DFT results

Q: What does DFT (PBEsol) give for the band of the Si-H stretch of SiH2 bonded to Ge and Si (2 modes per cell) at the reacting site after the step Si2H6(g) → Si2H5* + H* (at two bonded surface atoms (bare Ge and bare Ge)) on Si(110) surface with all other sites capped by H (1.3 nm² cell) (remark: the product may have lower forms)?
A: The ⟨d⟩ of the stretching bonds is 1.506 Å.

Task: estimate the DFT (r2SCAN) result for a Ga atom (bonded to 5 O; 3.99 Å from the defect) at interstitial H (charge -1; as H on metal; nearest metals Zn at 1.7 Å, In at 1.9 Å, Zn at 2.4 Å, In at 3.1 Å and Ga at 3.5 Å) in am-InGaZnO4 (remark: such values missed their lab check; a learned potential made the glass; usually not the lowest form at this charge).
Answer: ⁷¹Ga quadrupolar coupling constant C_Q -26.7 MHz and electric-field-gradient (EFG) asymmetry η 0.17

Q: What does r²SCAN+rVV10 give for the band of the Si-O stretch of OH bonded to Si (mixed with the bend of OH bonded to Si; motion of the slab's own bonds; 3 modes per cell) at the reacting site before the step Hf-O-H* + HfCl4 → Hf-O-HfCl3* + HCl (earlier: HfCl4 binds at O-H and loses Cl as HCl, then H2O replaces the grafted group's Cl with OH, releasing HCl (three times)) on OH-terminated α-cristobalite SiO2(101) with 4.9 single Si-OH groups per nm² (1.6 nm² cell) (remark: not checked against measurements)?
A: The per-cell infrared absorption intensity for light polarized normal to the surface is 310 km/mol.

Q: What does PBE0-D3(BJ) give for the gas-phase reaction HfCp(NMe2)3 + NH3 → Hf(NH2)(NMe2)3 + CpH?
A: The absolute wavenumber of the transition state's imaginary normal mode is 818 cm-1, the interatomic distance between nitrogen and hydrogen in the transition state, for the bond that breaks is 1.493 Å, the interatomic distance between hafnium and carbon in the transition state, for the bond that breaks is 3.887 Å, the TS C-H bond distance (bond being made) is 1.283 Å and the TS Hf-N bond distance (bond being made) is 2.157 Å.

Q: What does LDA on r²SCAN+rVV10 geometries give for substitutional Ta_Hf defect at the (010) 180° domain wall of Pca2_1 Hf0.5Zr0.5O2 (with the tetragonal pattern kept and the polar layers in register, cations ordered in planes that alternate along c, charge +1, defect at (0, 0, 0) of the non-polar parent's cell, one defect per 53 Å² of wall, wall moving with oxygen staying in its cation tetrahedron) (remark: not checked against measurements)?
A: The barrier to domain-wall motion in the defect-free reference, same wall area is 0.080 eV.

Task: estimate the hybrid DFT (HSE06) result for NbBe3 (space group R-3m, #166) (r2SCAN structure).
Answer: ballistic conductance per unit area across the (0001) plane 0.326 ×10¹⁵ S/m², ballistic conductance per unit area across the (10-10) plane 0.402 ×10¹⁵ S/m², ballistic conductance per unit area across the (11-20) plane 0.397 ×10¹⁵ S/m² and ballistic conductance per unit area across the (10-11) plane 0.399 ×10¹⁵ S/m²

Task: estimate the rev-vdW-DF2 result for a single indium atom substituted into the molybdenum lattice 3.0 Å beneath the (100) face (remark: this method missed its lab check on pure metals).
Answer: reaction energy of In-for-Mo substitution by InH3 gas, with 3/2 H2(g) and solid Mo as by-products -1.13 eV and energy of the impurity at this site relative to the same kind of site 4.6 Å deep (negative means more stable here) -0.42 eV

Task: estimate the transition-state theory on optB88-vdW//r²SCAN+rVV10 result for HfCl4 adsorbed on a full inhibitor layer of aniline (bound by aniline + OH* → C6H6N* + H2O; 4.2 per nm²), less one molecule per cell, on amorphous HfO2 with 6.7 OH per nm² (1.19 nm² cell) (remark: not checked against measurements; it binds more strongly between the inhibitors; one patch of a glass that a learned potential made; rates may be too high at low temperature; with estimated vibrations).
Answer: Arrhenius desorption activation energy of the intact molecule at 250 °C 0.73 eV, base-10 logarithm of the rate constant for desorption of the intact molecule in s⁻¹ at 150 °C 9.9, base-10 logarithm of the rate constant for desorption of the intact molecule in s⁻¹ at 250 °C 11.5 and base-10 logarithm of the rate constant for desorption of the intact molecule in s⁻¹ at 350 °C 12.7

Task: estimate the r²SCAN + Landauer transport result for Sc at the (11-21)[1-100] symmetric tilt grain boundary in hcp Ru (substituting for Ru, 1.19 solute atoms per nm²) (remark: this method missed its lab check on pure metals' clean boundaries; may not be converged).
Answer: ΔγGB (specific resistance change from the clean GB) 0.103 fΩ m², RA product 0.499 fΩ m², mean electron reflectivity 43.9 % and areal Landauer conductance 0.8792 ×10¹⁵ S/m²

Q: What does HSE06 (partly with r²SCAN force constants) + T-matrix and Boltzmann transport give for nitrogen vacancies in beta-silicon nitride (6h N site, charge +1, no free-carrier scattering, 1e20 defects/cm³, averaged over directions) (remark: the same calculation in r2SCAN missed its lab check on dopants that give free carriers; the defect's scattering is probably a little low; this method makes the pure crystal's conductivity far too high; a defect's relative effect may be much too large; a lower structure may have been missed; this charge state may not be the stable one)?
A: The decrease in the lattice contribution to the thermal conductivity at 300 K is 59 %.

Q: What does rev-vdW-DF2//r²SCAN+rVV10 give for the reaction MoOCl4 → MoOCl3* + Cl* at a full inhibitor layer of butanethiol (bound by BuSH → C4H9* + S* + ½ H2; 2.7 per nm²), less one molecule per cell, on bare W(110) surface (1.48 nm² cell) (remark: not checked against measurements; other bonds change too)?
A: The reaction energy with the products still adsorbed, referenced to the separated reactants is -5.14 eV.

Q: What does ωB97M-V/SMD//B3LYP-D4 give for the NH3-assisted hydrolysis of the Si–Si bond in the silicon cluster model Si(OH)3-SiH3 in aqueous solution (3 further explicit waters, etchant at 1 mol/L, associative path) (remark: this method missed its lab check)?
A: The gas-phase ΔEel part of the activation Gibbs energy at 25 °C is -19.5 kJ mol⁻¹, the contribution of implicit solvation to the free energy of activation at 25 °C is 10.8 kJ mol⁻¹, the ZPE part of the Gibbs barrier (25 °C) is 12.6 kJ mol⁻¹, the thermal enthalpy contribution to ΔG‡ at 25 °C is -4.8 kJ mol⁻¹ and the activation entropy term −TΔS‡ at 25 °C is 63.9 kJ mol⁻¹.

Task: estimate the rev-vdW-DF2 result for CH3C(CH2)NC(CH3)NC(CH2)CH2* + O* → CH3C(CH)NC(CH3)NC(CH2)CH2* + OH* on Cu(111).
Answer: C-H separation at the saddle point for the dissociating bond 1.37 Å, H···O distance in the TS geometry (bond making) 1.31 Å, magnitude of the imaginary frequency at the transition state in the rigid-slab approximation 1370 cm-1, net Bader charge of the adsorbate at the transition state -1.56 e and ZPE correction to the forward barrier -0.13 eV

Q: What does binary-encounter-Bethe (BEB) theory on Hartree-Fock orbitals with an ωB97M-V threshold give for gaseous OMCTS (name: octamethylcyclotetrasiloxane) (remark: not checked against measurements)?
A: The electron energy E_max at peak ionization cross section is 78 eV.

Q: What does DFT (r2SCAN) give for Cl on C's site next to N on C's site in 4H-SiC (space group P63mc) (4H polytype, charge +2, C1 symmetry, atom: the defect's N, with 3 Si as neighbours)?
A: The maximum eigenvalue of the atom's 3×3 on-site Hessian block (all other atoms frozen) is 31.3 eV/Å², the second-largest eigenvalue of the single-atom Hessian (all other atoms frozen) is 29.7 eV/Å² and the minimum principal value of the onsite force-constant tensor Φii (all other atoms clamped) is 5.24 eV/Å².

Task: estimate the scalar-relativistic Hartree-Fock result for a neutral H atom interacting with a neutral Kr atom in vacuum (lowest electronic state found, relative to the separate atoms) (remark: not checked against measurements).
Answer: interatomic potential at 1.2 Å 5.726 eV, interatomic potential at 1.3 Å 4.419 eV, interatomic potential at 1.4 Å 3.429 eV, interatomic potential at 1.5 Å 2.673 eV, interatomic potential at 1.6 Å 2.090 eV and interatomic potential at 1.8 Å 1.278 eV

Q: What does ωB97M-V//r²SCAN+rVV10 give for the reaction Sr* + 2 F* + 2 H(Me2amd)(g) → Sr vacancy + Sr(Me2amd)2(g) + 2 HF(g) (Me2amd = N,N'-dimethylacetamidinate) at a top Sr atom (originally bonded to 7 F) on SrF2 surface with (111) orientation (1.29 nm² cell) (remark: r2SCAN+rVV10 missed its lab check on which materials etch)?
A: The energy change of the overall reaction per etched atom is 7.67 eV.

Task: estimate the PBE0-D3(BJ)//ωB97X-D3(BJ) result for the gas-phase ion-pair formation e⁻ + HfPh(OMe)3 → Hf(OMe)3⁺ + Ph⁻ + e⁻ (remark: not checked against measurements).
Answer: minimum energy thermochemically required for the reaction at 0 K 8.77 eV

Task: estimate the HSE06 on r²SCAN geometries result for an In atom (bonded to 5 O; 3.22 Å from the defect) at an O vacancy (charge 0; the missing O was bonded to 2 In and 1 Ga; nearest metals Ga at 1.8 Å, In at 2.1 Å, In at 2.6 Å, In at 3.1 Å and In at 3.2 Å) in amorphous In-Ga-Zn oxide (In:Ga:Zn = 10:1:1) (remark: such values missed their lab check, which had only other elements; a learned potential made the glass; it may ionize in a larger cell).
Answer: C_Q (e²qQ/h) of ¹¹⁵In -319 MHz

Task: estimate the r²SCAN+rVV10 with HSE06 band edges result for tungsten-site beryllium in tungstenite (tungsten disulfide) (space group P6_3/mmc, #194) (remark: a lower state may be missing).
Answer: lower end of the stable charge-state range -2 e

Q: What does PBE0-D3(BJ) give for the gas-phase reaction SnF4(NH2Me) → SnF4 + MeNH2 (remark: not checked against measurements)?
A: The bond strength as the dissociation enthalpy at T = 298 K is 128.8 kJ mol⁻¹ and the ΔS_rxn at 298 K and 1 bar is 149 J/(mol K).

Task: estimate the r²SCAN ΔSCF result for oxygen-site carbon neighboring gallium-site germanium in β-gallium(III) oxide (space group C2/m, #12) (charge +1, on the O site with 3 Ga at 1.84 to 1.94 Å and the Ga site with 4 O at 1.84 to 1.87 Å, atom: C with 1 O at 1.58 Å, 1 Ge at 1.91 Å and 2 Ga at 1.96 to 2.00 Å, part of the defect) (remark: such values missed their lab check; less sure, as charge may have moved towards the hole).
Answer: C 1s core-level binding energy shift relative to interstitial C in charge state +4 -7.29 eV and C 1s XPS shift due to final-state effects (referenced to interstitial carbon in the +4 charge state) -0.91 eV

Task: estimate the ωB97M-V//ωB97X-D3(BJ) result for the reaction of SiH3N(CH3)2 with CH3OH to form SiH3OCH3 and HN(CH3)2 in the gas phase (remark: this method missed its lab check on activation energies).
Answer: enthalpy barrier at 298 K with respect to the free reactants on the singlet potential energy surface 51.3 kJ mol⁻¹

Q: What does r²SCAN+rVV10 give for a single krypton atom on a suspended graphene membrane with one six-membered ring removed and the 6 pore-rim atoms replaced by nitrogen (at the transition state for passing through)?
A: The highest harmonic normal-mode frequency of the guest with all host atoms fixed is 161 cm-1, the 2nd highest harmonic vibrational frequency of the guest (sheet fixed) is 154 cm-1 and the imaginary frequency along the reaction coordinate with the sheet fixed is 111 cm-1.